Task: estimate the transition-state theory on optB88-vdW//r²SCAN+rVV10 result for tetrakis(dimethylamido)hafnium adsorbed on a full inhibitor layer of trimethoxy(phenyl)silane (bound by SiPh(OMe)3 + H* → SiC8H11O2* + CH4O; 2.1 per nm²), less one molecule per cell, on amorphous SiO₂ surface with an OH density of 4.1 nm⁻² (surface cell area 1.45 nm²) (remark: not checked against measurements; one patch of a glass that a learned potential made; the reference layer relaxed to a lower form; the slab has a lower form; with estimated vibrations).
Answer: Arrhenius activation energy of molecular desorption at 250 °C 1.24 eV, log10 of the molecular desorption rate constant in s⁻¹ at 150 °C 4.3, log10 of the molecular desorption rate constant in s⁻¹ at 250 °C 7.1 and log10 of the molecular desorption rate constant in s⁻¹ at 350 °C 9.0